Within r2SCAN+rVV10, the reaction Ga(CH3)2* → GaCH3* + CH3(g) (desorption of a radical) at a surface P atom on otherwise clean (110)-oriented InP surface (in-plane supercell area 1.47 nm²) is found to have a length of the Ga-C bond before it breaks of 1.96 Å.
Within r2SCAN+rVV10, the reaction Ga(CH3)2* → GaCH3* + CH3(g) (desorption of a radical) at a surface As atom on otherwise clean (110)-oriented GaAs surface (in-plane supercell area 1.35 nm²) is found to have a length of the Ga-C bond before it breaks of 1.96 Å.